Calculated properties

Formula & Symmetry & Theory & Result \\
\hline
CsHf₂(AsO₄)₃ & R3̄c & r²SCAN & nearest neighbours (As–O) 1.68 Å; nearest neighbours (Hf–O) 2.06 Å; nearest neighbours (Cs–O) 3.13 Å \\
CuCdPu₂O₈ & Cmmm & r²SCAN & nearest neighbours (Pu–O) 1.88 Å; nearest neighbours (Cu–O) 1.95 Å; nearest neighbours (Cd–O) 2.09 Å \\
Rb₂RaO₂ & P2₁/c & r2SCAN+rVV10 & nearest neighbours (Ra–O) 2.53 Å; nearest neighbours (Rb–O) 2.76 Å \\
Ti₄GaSiN₂ & P6̄m2 & r²SCAN & nearest neighbours (Ti–N) 2.07 Å; nearest neighbours (Ti–Si) 2.64 Å; nearest neighbours (Ti–Ga) 2.77 Å \\
Sr3UPu2P6 & C2/m & r2SCAN+rVV10 & nearest neighbours (U–P) 2.77 Å; nearest neighbours (Pu–P) 2.84 Å; nearest neighbours (Sr–P) 3.08 Å \\
Cs2MnNpO6 & I4/mmm & r2SCAN+U & nearest neighbours (Np–O) 1.86 Å; nearest neighbours (Mn–O) 1.89 Å; nearest neighbours (Cs–O) 2.96 Å \\
VZn₃ & R3̄m & r²SCAN & nearest neighbours (V–V) 2.55 Å; nearest neighbours (Zn–Zn) 2.55 Å \\
MnInTiTe₃ & P2₁/m & r2SCAN+rVV10 & nearest neighbours (Mn–Te) 2.63 Å; nearest neighbours (Ti–Te) 2.83 Å; nearest neighbours (In–Te) 3.34 Å \\
Tl₃NpPu₂Te₆ & C2/m & r2SCAN+rVV10 & nearest neighbours (Np–Te) 3.15 Å; nearest neighbours (Pu–Te) 3.15 Å; nearest neighbours (Tl–Te) 3.44 Å \\
UPdSn & P6₃/mmc & r²SCAN & nearest neighbours (Pd–Sn) 2.86 Å; nearest neighbours (U–U) 2.96 Å \\
Hf₂SnB & P6₃/mmc & r²SCAN & nearest neighbours (Hf–B) 2.35 Å; nearest neighbours (Hf–Sn) 3.11 Å \\
Ba₂In₂Sb₃ & C2/m & r2SCAN+rVV10 & nearest neighbours (In–Sb) 2.82 Å; nearest neighbours (Ba–Sb) 3.49 Å \\
TiTaSbO₆ & P1̄ & r²SCAN & nearest neighbours (Ti–O) 1.78 Å; nearest neighbours (Ta–O) 1.84 Å; nearest neighbours (Sb–O) 2.01 Å \\
Ag₅BiS₄ & Pmmn & r²SCAN & nearest neighbours (Ag–S) 2.52 Å; nearest neighbours (Bi–S) 2.59 Å \\
Y₂Ni₅Cu₅ & Pmmm & r²SCAN & nearest neighbours (Ni–Cu) 2.42 Å; nearest neighbours (Cu–Cu) 2.44 Å; nearest neighbours (Y–Cu) 2.81 Å \\
Ba₂Ca₃Pt₂ & C2/m & r²SCAN & nearest neighbours (Ca–Pt) 2.92 Å; nearest neighbours (Ba–Pt) 3.16 Å \\
Sr₄Pd₂Au & Cm & r²SCAN & nearest neighbours (Pd–Pd) 2.90 Å; nearest neighbours (Pd–Au) 2.92 Å; nearest neighbours (Sr–Pd) 3.08 Å; nearest neighbours (Sr–Au) 3.19 Å \\
Tl2CuI3 & Pnnm & r2SCAN+rVV10 & nearest neighbours (Cu–Cu) 2.51 Å; nearest neighbours (Cu–I) 2.63 Å; nearest neighbours (Tl–Cu) 3.42 Å \\
Ba3AgZn2 & P4/mmm & r²SCAN & nearest neighbours (Ba–Zn) 3.53 Å; nearest neighbours (Ba–Ag) 3.55 Å \\
NbV₃Mo₂ & P4/mmm & r²SCAN & nearest neighbours (V–Mo) 2.62 Å; nearest neighbours (Nb–V) 2.74 Å \\
BaCd₂(PO₄)₂ & R3̄ & r²SCAN & nearest neighbours (P–O) 1.51 Å; nearest neighbours (Cd–O) 2.23 Å; nearest neighbours (Ba–O) 2.95 Å \\
YMg₃Pd₂ & Immm & r²SCAN & nearest neighbours (Mg–Pd) 2.65 Å; nearest neighbours (Y–Pd) 2.99 Å \\
Nb2Ni2Pt & P4/mbm & r²SCAN & nearest neighbours (Ni–Ni) 2.37 Å; nearest neighbours (Nb–Ni) 2.48 Å; nearest neighbours (Ni–Pt) 2.61 Å \\
YTeAt & Pmmn & r2SCAN+rVV10 & nearest neighbours (Y–Te) 3.06 Å; nearest neighbours (Y–At) 3.13 Å \\
RbKPaBr₆ & P3̄1c & r2SCAN+rVV10 & nearest neighbours (Pa–Br) 2.81 Å; nearest neighbours (K–Br) 3.26 Å; nearest neighbours (Rb–Br) 3.39 Å \\
TaNi8Rh6 & P-1 & r²SCAN & nearest neighbours (Ni–Ni) 2.53 Å; nearest neighbours (Ni–Rh) 2.55 Å; nearest neighbours (Ta–Ni) 2.59 Å \\
CsF₄ & P2₁/c & r²SCAN & nearest neighbours (F–F) 1.47 Å; nearest neighbours (Cs–F) 2.94 Å \\
CoAl₂ & Fd3̄m & r²SCAN & nearest neighbours (Co–Al) 2.40 Å \\
Ir₂Sn₃ & P6₃/mmc & r²SCAN & nearest neighbours (Ir–Sn) 2.66 Å \\
Ti₄Fe₃Co & Pmmm & r²SCAN & nearest neighbours (Ti–Fe) 2.55 Å; nearest neighbours (Ti–Co) 2.57 Å \\
Ca₂MgCu₄Ge₃ & P4̄m2 & r²SCAN & nearest neighbours (Cu–Ge) 2.37 Å; nearest neighbours (Mg–Cu) 2.54 Å; nearest neighbours (Ca–Ge) 3.13 Å \\
Sc₁₁Mg₉Ni₄ & Cmmm & r²SCAN & nearest neighbours (Sc–Ni) 2.57 Å; nearest neighbours (Mg–Ni) 2.93 Å; nearest neighbours (Sc–Mg) 2.99 Å \\